Calculated properties

[DFT-r2SCAN] tetragonal Zr2TiGe2 (space group No. 127), neutral vacant Zr site (Va_Zr), calculated in a cell of 30 atoms: near-Fermi-level density of states (DOS, window half-width ≈ 0.4 eV) = 0.797 states/eV per atom
[GFN1-xTB (tight binding)] TaSi3C4 (space group Amm2), Sc substituting for Ta, 1 in 4: near-Fermi-level density of states (DOS, window half-width ≈ 0.4 eV) = 0.342 states/eV per atom
[HISS] monoclinic Zr2WMoC4 (space group No. 10): near-Fermi-level density of states (DOS, window half-width ≈ 0.4 eV) = 0.229 states/eV per atom
[DFT-PBEsol] SrAg6Zn6 (space group C2/m), neutral Ag interstitial, 26-atom cell: near-Fermi-level density of states (DOS, window half-width ≈ 0.4 eV) = 0.307 states/eV per atom
[DFT-PBEsol] rhombohedral InNiF6 (space group No. 148), In-site Cd (Cd_In), substituted fraction x = 1/4: near-Fermi-level density of states (DOS, window half-width ≈ 0.4 eV) = 0.237 states/eV per atom, spin polarization near EF = 88.27 %, total spin moment per cell = 3 μ_B, highest spin moment of any atom = 0.760 μ_B
[DFT-r2SCAN] tetragonal Cu3AsS4 (space group No. 121): near-Fermi-level density of states (DOS, window half-width ≈ 0.4 eV) = 0.168 states/eV per atom
[HISS] trigonal TiV3C2Ge2 (space group No. 156), neutral vacant vanadium site (Va_V) (site 3 of 3), calculated in a cell of 32 atoms: near-Fermi-level density of states (DOS, window half-width ≈ 0.4 eV) = 0.363 states/eV per atom
[HISS] monoclinic FePd4Co3Pt (space group No. 8): near-Fermi-level density of states (DOS, window half-width ≈ 0.4 eV) = 0.301 states/eV per atom, spin polarization near EF = -39.99 %, highest spin moment of any atom = 3.502 μ_B
[N12] tetragonal LaCoIrGe2 (space group No. 119): near-Fermi-level density of states (DOS, window half-width ≈ 0.4 eV) = 0.671 states/eV per atom
[optPBE-vdW] Mg3Y3PdCuAl (space group P3), neutral Mg interstitial, 27-atom cell: near-Fermi-level density of states (DOS, window half-width ≈ 0.4 eV) = 0.673 states/eV per atom
[DFT-PBEsol] tetragonal Ni4CuAl5 (space group No. 123): near-Fermi-level density of states (DOS, window half-width ≈ 0.4 eV) = 0.358 states/eV per atom
[DFT-r2SCAN] tetragonal La5GaAl2 (space group No. 140), Al-site Sn (Sn_Al), substituted fraction x = 1/8 (remark: doubtful: the cells may differ in a second way, such as a distortion that only some of them made, so their differences needn't come from the stated change): near-Fermi-level density of states (DOS, window half-width ≈ 0.4 eV) = 0.920 states/eV per atom
[TM] cubic Mg2Sc6C (space group No. 225), neutral interstitial N atom (N_i), calculated in a cell of 36 atoms (remark: doubtful: the average over energy may be far from the value at the Fermi level itself, and can even change the other way): near-Fermi-level density of states (DOS, window half-width ≈ 0.4 eV) = 1.012 states/eV per atom
[WC] MoN (space group P63/mmc): near-Fermi-level density of states (DOS, window half-width ≈ 0.4 eV) = 0.418 states/eV per atom
[optPBE-vdW] trigonal NbW4CN4 (space group No. 156), N-site As (As_N) (site 2 of 4), substituted fraction x = 1/16: near-Fermi-level density of states (DOS, window half-width ≈ 0.4 eV) = 0.306 states/eV per atom
[AM05] rhombohedral ScHf2Rh4Zn (space group No. 166), Zn-site Hg (Hg_Zn), substituted fraction x = 1/4: near-Fermi-level density of states (DOS, window half-width ≈ 0.4 eV) = 0.566 states/eV per atom
[DFT-r2SCAN] NbO (space group Pm-3m), Si substituting for Nb, 1 in 12: near-Fermi-level density of states (DOS, window half-width ≈ 0.4 eV) = 0.335 states/eV per atom
[mBEEF] tetragonal Mg2Ir5GaB2 (space group No. 127), Ga-site In (In_Ga), substituted fraction x = 1/4 (remark: doubtful): near-Fermi-level density of states (DOS, window half-width ≈ 0.4 eV) = 0.293 states/eV per atom
[MS-PBEl] orthorhombic In2GaBSb4 (space group No. 25): near-Fermi-level density of states (DOS, window half-width ≈ 0.4 eV) = 0.075 states/eV per atom
[rev-vdW-DF2] monoclinic Hf5AlSn2 (space group No. 15): near-Fermi-level density of states (DOS, window half-width ≈ 0.4 eV) = 0.814 states/eV per atom
[OFR2] orthorhombic Ti2WPd3Ge3 (space group No. 38): near-Fermi-level density of states (DOS, window half-width ≈ 0.4 eV) = 0.734 states/eV per atom
[DFT-HSE06] tetragonal SrZnSb2 (space group No. 129), neutral vacant Sb site (Va_Sb) (8-fold site), calculated in a cell of 32 atoms: near-Fermi-level density of states (DOS, window half-width ≈ 0.4 eV) = 0.167 states/eV per atom
[DFT (LDA)] trigonal ZrW2Mo3N6 (space group No. 149): near-Fermi-level density of states (DOS, window half-width ≈ 0.4 eV) = 0.442 states/eV per atom
[DFT-HSE06] monoclinic Zr3Nb4N7 (space group No. 8), neutral vacant Zr site (Va_Zr) (site 2 of 3), calculated in a cell of 42 atoms: near-Fermi-level density of states (DOS, window half-width ≈ 0.4 eV) = 0.144 states/eV per atom